First-principles data

lanthanum iron germanide (LaFeGe3) (I4mm) by DFT-r2SCAN (remark: without LO-TO splitting) -> ω_max(Γ) 286 cm-1
HgGeTe (P3m1) by r2SCAN + spin-orbit coupling (remark: The undoped crystal's own electrons and holes change the coefficient by 10 μV/K or more up to 10²¹ per cm³ at 300 K, up to 10²¹ at 600 K and up to 10²¹ at 900 K, and the second set's often at heavier doping and lower temperature too. Those values, of which some even have their sign reversed, hang on the overlap, and on giving electrons and holes the same relaxation time. r2SCAN can close a real gap. HSE06 gives these bands no gap) -> Seebeck coefficient S (undoped, DOS scattering, 300 K) -6 uV/K, Seebeck coefficient S (undoped, DOS scattering, 600 K) -9 uV/K, Seebeck coefficient S (undoped, DOS scattering, 900 K) -12 uV/K